First-principles data

B7N6Sb [I-4m2, no. 119] / GGA-PBE (remark: doubtful: it includes the strain energy of another functional's geometry) / formation energy: -0.62 eV/atom
Ba3SiSe [Pm-3m, no. 221] / GGA-PBE / formation energy: -0.55 eV/atom
Ca2HfSnO6 [Amm2, no. 38] / GGA-PBE / formation energy: -2.69 eV/atom
CuCl2 [P-3m1, no. 164] / PBE+D3 (remark: doubtful: it includes the strain energy of another functional's geometry) / formation energy: -0.47 eV/atom; vs observed: CuCl2 (C2/m): formation enthalpy -52.3 kcal/mol (298 K)
RuCoSi4 [P4/mmm, no. 123] / r²SCAN / formation energy: -0.35 eV/atom
Al2TaNbO8 [C2] / r²SCAN / formation energy: -3.13 eV/atom
ZrSi4C3Ge2 [P3m1, no. 156] / rev-vdW-DF2 / formation energy: 0.04 eV/atom
LaSc2N3 [P-3m1, no. 164] / GGA-PBE / formation energy: -1.56 eV/atom
Sn4S5Se3 [Cm, no. 8], Cm ordering, 50% unlike pairs / PBE+D3 (remark: doubtful: it includes the strain energy of another functional's geometry) / formation energy: -0.44 eV/atom
WSe3 [P6/mmm, no. 191] / revTPSS (remark: doubtful: it includes the strain energy of another functional's geometry) / formation energy: 0.23 eV/atom
YInO3 [R32, no. 155] / AM05 / formation energy: -2.51 eV/atom
TbV4Fe8 [I4/mmm, no. 139] / GGA-PBE / formation energy: -0.12 eV/atom
SnC2O6 [C222, no. 21] / GGA-PBEsol / formation energy: -0.92 eV/atom
Ge4S2SeTe [Pm, no. 6] / r²SCAN (remark: doubtful: it includes the strain energy of another functional's geometry) / formation energy: -0.15 eV/atom
V2CoNiSi8 [R3m] / SevenNet-l3i5 (machine-learned potential) / formation energy: -0.36 eV/atom
Zn2HgSTe2 [P3m1] / GGA-PBEsol / formation energy: -0.32 eV/atom
YAl4N5 [R-3m, no. 166] / SevenNet-0 (machine-learned potential) / formation energy: -1.16 eV/atom
PtCoSi4 [R-3m, no. 166] / RPBE (remark: doubtful: it includes the strain energy of another functional's geometry) / formation energy: -0.37 eV/atom
K2Mg3Ga3 [R3m, no. 160] / PW91 / formation energy: 0.09 eV/atom
CdHgZnTe3 [P3m1, no. 156] / PET-MAD-S 1.6 (machine-learned potential) / formation energy: -0.44 eV/atom
In3BN4 [Cmc2_1, no. 36] / PET-OMat-S+D3(BJ) (machine-learned potential) / formation energy: -0.07 eV/atom
Pb2SnTiO6 [Amm2, no. 38] / MACE-MPA-0 (machine-learned potential) / formation energy: -1.99 eV/atom
CdZrO2Se [P4/mmm, no. 123] / GGA-PBEsol / formation energy: -1.79 eV/atom
Mn3Co3Ni2 [P4mm, no. 99] / LDA (remark: doubtful: it includes the strain energy of another functional's geometry) / formation energy: 0.04 eV/atom
WMo3S2Te6 [P-6m2, no. 187] / rev-vdW-DF2 / formation energy: -0.35 eV/atom
BaB3C5 [Amm2, no. 38] / GGA-PBEsol / formation energy: 0.02 eV/atom
TiTaNbSi6 [P2, no. 3] / WC (remark: doubtful: it includes the strain energy of another functional's geometry) / formation energy: -0.61 eV/atom
B1 AlP / MACE-MPA-0 (machine-learned potential) / formation energy: -0.34 eV/atom; vs observed: AlP (F-43m): formation enthalpy -160 kJ/mol
HfTiSi2 [P2_1/m, no. 11] / GGA-PBE / formation energy: -0.79 eV/atom
Cu2GaScO4 [P-3m1, no. 164] / vdW-DF-cx / formation energy: -1.97 eV/atom
W3MoSe6Te2 [Pmm2, no. 25] / r²SCAN (remark: doubtful: it includes the strain energy of another functional's geometry) / formation energy: -0.49 eV/atom
Ti2SiGe [Pmma, no. 51] / LDA / formation energy: -0.44 eV/atom